Computed values

Within PBEsol ΔSCF on r2SCAN+rVV10 geometries, a surface W atom (bonded to 10 W, and to C of the adsorbate; 0.1 Å above the adsorbate-free surface's top heavy atom; one of 3 alike) beside reacted CoCp(CO)2 (split into C6H5CoO (on W) and CO (on W)) on adsorbate-free W(110) (adsorbed at a surface density of 0.88 × 10¹⁴ per cm²) (remark: its lab check passed, but had no case like this; other products may be lower) is found to have a W 4f7/2 binding energy (referenced to the Fermi level, calibrated to one measured line) of 31.01 eV and an EB(W 4f7/2) − EB(substrate W 4f7/2) of -0.38 eV.